We ran r2SCAN meta-GGA on the (111) surface of LiRhGa2 (Fm-3m) (ending in Li over Ga) and found that its work function Φ is 2.83 eV. When the (10-1) surface of Zr5TaN6 (C2/m) (ending in Zr5TaN6 over Zr5TaN6) is calculated with r2SCAN meta-GGA, the work function Φ is 2.31 eV. We ran r2SCAN meta-GGA on the (100) surface of Cu3(AsF6)F6 (Im-3m) (ending in 2 F over F) (remark: The work function lies outside the usual range, so it may be wrong) and found that its work function Φ is 9.63 eV. We ran r2SCAN meta-GGA on a (010) slab of yttrium platinum silicide YPt₂Si (Pnma, orthorhombic) (top layer Pt, then Pt) and found that its work function Φ is 4.55 eV. When a (201̄) slab of Y-Mn-Fe compound YMn₈Fe₄ (Cm, monoclinic) (top layer 2 Mn, then Mn) is calculated with r2SCAN meta-GGA, the work function Φ is 3.86 eV. We ran r2SCAN meta-GGA on a (110)-oriented Ti₂CN surface (P4/mmm, tetragonal) (top layer Ti₂CN, then Ti₂CN) and found that its work function Φ is 3.47 eV. When a (101̄1) slab of millerite (NiS) (R3m, rhombohedral) (top layer S, then Ni) is calculated with r2SCAN meta-GGA, the work function Φ is 5.13 eV. When a (0001) slab of yttrium nickel boride YNi₄B (P6/mmm, hexagonal) (top layer YNi₂, then 3 Ni) is calculated with r2SCAN meta-GGA, the work function Φ is 4.17 eV. When a (201) slab of cobalt titanium sulfide CoTi₂S₄ (C2/m, monoclinic) (top layer S, then Ti, S and Co) is calculated with r2SCAN meta-GGA, the work function Φ is 5.01 eV. We ran r2SCAN+U on a (202̄1)-oriented 2H-BaNiO₃ surface (top layer half a layer of Ni, then O) and found that its work function Φ is 5.34 eV. We ran r2SCAN meta-GGA on a (001) slab of Ba-Mg-In-Ga compound BaMg₂InGa (I4mm, tetragonal) (top layer half a layer of Ba, then In) and found that its work function Φ is 2.37 eV. When the (110) surface of FePd7 (Fm-3m) (ending in FePd3 over 4 Pd) is calculated with r2SCAN meta-GGA, the work function Φ is 4.54 eV. We ran r2SCAN meta-GGA on a (110) slab of ruthenium nitride RuN₂ (Pnnm, orthorhombic) (top layer N, then N) and found that its work function Φ is 4.99 eV. We ran r2SCAN meta-GGA on a (010) slab of zirconium gallium nitride Zr₃GaN (Cmcm, orthorhombic) (top layer 2 Ga, then 2 Zr) and found that its work function Φ is 4.40 eV. When a (001)-oriented Y₂Cr₂Si₂C surface (C2/m, monoclinic) (top layer Si, then Y) is calculated with r2SCAN meta-GGA, the work function Φ is 3.47 eV. We ran r2SCAN meta-GGA on a (110) slab of V-Cr-Mn compound V₃CrMn₄ (P4/mmm, tetragonal) (top layer V₃CrMn₄, then V₃CrMn₄) and found that its work function Φ is 4.52 eV. We ran r2SCAN+rVV10 on the (001) surface of Ba7SnBi2O2 (I4/mmm) (ending in Ba over Bi) and found that its work function Φ is 2.49 eV. We ran r2SCAN meta-GGA on a (100) slab of titanium molybdenum nitride Ti₇MoN₈ (Fm3̄m, cubic) (top layer Ti₄N₄, then Ti₃MoN₄) and found that its work function Φ is 2.90 eV. We ran r2SCAN meta-GGA on the (0001) surface of BaLaPd4Sn2 (P-6m2) (ending in Ba over Pd) and found that its work function Φ is 2.57 eV. When a (101̄1) slab of barium arsenide Ba₅As₃ (P6₃/mcm, hexagonal) (top layer Ba, then As) is calculated with r2SCAN+rVV10, the work function Φ is 2.47 eV. When a (100) slab of iron nickel phosphide FeNiP₆ (C2/m, monoclinic) (top layer P, then 2 P) is calculated with r2SCAN meta-GGA, the work function Φ is 5.17 eV. We ran r2SCAN meta-GGA on the (10-1) surface of Ge5Se6 (C2/m) (ending in Ge5Se6 over Ge5Se6) and found that its work function Φ is 5.01 eV. We ran r2SCAN meta-GGA on a (101̄1) slab of Ba-Al compound Ba₇Al₁₀ (R3̄m, rhombohedral) (top layer Ba, then 2 Al and Al) and found that its work function Φ is 2.10 eV. We ran r2SCAN meta-GGA on a (101̄) slab of nickel silicide Ni₇Si₈ (P2/m, monoclinic) (top layer Ni₂Si₂, then 2 Si) and found that its work function Φ is 4.44 eV.